r2SCAN shifted to the HSE06 gap predicts that PrTmS3 [P21/m] (remark: 4f levels left out) has a calculated offset of the absorption onset above the band gap of 0.87 eV, a direct absorption onset at α = 10 μm⁻¹ of 3.44 eV, an α_direct at λ = 589 nm of 0.55 per μm and an ideal solar cell efficiency for a 0.5 μm thick absorber with direct absorption only of 11.8 %.

r2SCAN shifted to the HSE06 gap predicts that thallium neptunium tantalum oxide (Tl2NpTa3O12) [R-3m] has a calculated offset of the absorption onset above the band gap of 0.99 eV, a direct absorption onset at α = 10 μm⁻¹ of 3.86 eV, an α_direct at λ = 589 nm of 0.00 per μm and an ideal solar cell efficiency for a 0.5 μm thick absorber with direct absorption only of 2.3 %.

r2SCAN shifted to the HSE06 gap gives calcium tin hydride (Ca3SnH2) [Cmcm] a calculated offset of the absorption onset above the band gap of 0.67 eV, a direct absorption onset at α = 10 μm⁻¹ of 1.57 eV, an α_direct at λ = 589 nm of 67 per μm and an ideal solar cell efficiency for a 0.5 μm thick absorber with direct absorption only of 10.2 %.

r2SCAN shifted to the HSE06 gap predicts that Pb3O5 [Cmce] has a calculated offset of the absorption onset above the band gap of 0.27 eV, a direct absorption onset at α = 10 μm⁻¹ of 2.48 eV, an α_direct at λ = 589 nm of 0.046 per μm and an ideal solar cell efficiency for a 0.5 μm thick absorber with direct absorption only of 15.9 %.

r2SCAN+rVV10 shifted to the HSE06 gap gives sodium barium arsenide (Na4Ba3As4) [Immm] a calculated offset of the absorption onset above the band gap of 0.30 eV, a direct absorption onset at α = 10 μm⁻¹ of 2.54 eV, an α_direct at λ = 589 nm of 6.1 per μm and an ideal solar cell efficiency for a 0.5 μm thick absorber with direct absorption only of 11.2 %.

r2SCAN shifted to the HSE06 gap gives NbAgTeO6 [P-31c] a calculated offset of the absorption onset above the band gap of 0.21 eV, a direct absorption onset at α = 10 μm⁻¹ of 3.88 eV, an α_direct at λ = 589 nm of 0.00 per μm and an ideal solar cell efficiency for a 0.5 μm thick absorber with direct absorption only of 14.5 %.

r2SCAN+rVV10 shifted to the HSE06 gap gives thallium lead technetium chloride (Tl2PbTcCl8) [P-1] a calculated offset of the absorption onset above the band gap of 0.02 eV, a direct absorption onset at α = 10 μm⁻¹ of 2.56 eV, an α_direct at λ = 589 nm of 0.00 per μm and an ideal solar cell efficiency for a 0.5 μm thick absorber with direct absorption only of 15.7 %.

r2SCAN+U shifted to the HSE06 gap predicts that chromium niobium oxide (CrNbO4) [I-4m2] has a calculated offset of the absorption onset above the band gap of 0.33 eV, a direct absorption onset at α = 10 μm⁻¹ of 3.74 eV, an α_direct at λ = 589 nm of 0.00 per μm and an ideal solar cell efficiency for a 0.5 μm thick absorber with direct absorption only of 10.4 %.

r2SCAN+rVV10 shifted to the HSE06 gap gives cesium mercury aluminum iodide (CsHgAl2I8) [P-3] a calculated offset of the absorption onset above the band gap of 0.11 eV, a direct absorption onset at α = 10 μm⁻¹ of 0.81 eV and an α_direct at λ = 589 nm of 0.59 per μm.

r2SCAN+rVV10 shifted to the HSE06 gap predicts that francium ruthenium oxide (Fr4RuO4) [I4/m] has a calculated offset of the absorption onset above the band gap of 0.68 eV, a direct absorption onset at α = 10 μm⁻¹ of 3.10 eV, an α_direct at λ = 589 nm of 0.052 per μm and an ideal solar cell efficiency for a 0.5 μm thick absorber with direct absorption only of 5.2 %.

r2SCAN+rVV10 shifted to the HSE06 gap predicts that thallium manganese tin telluride (Tl2MnSnTe4) [I-42m] has a calculated offset of the absorption onset above the band gap of 0.41 eV, a direct absorption onset at α = 10 μm⁻¹ of 1.71 eV, an α_direct at λ = 589 nm of 23 per μm and an ideal solar cell efficiency for a 0.5 μm thick absorber with direct absorption only of 19.7 %.

r2SCAN+rVV10 shifted to the HSE06 gap gives Ba8AuBi5 [I-4] a calculated offset of the absorption onset above the band gap of 0.15 eV, a direct absorption onset at α = 10 μm⁻¹ of 1.37 eV, an α_direct at λ = 589 nm of 30 per μm and an ideal solar cell efficiency for a 0.5 μm thick absorber with direct absorption only of 27.8 %.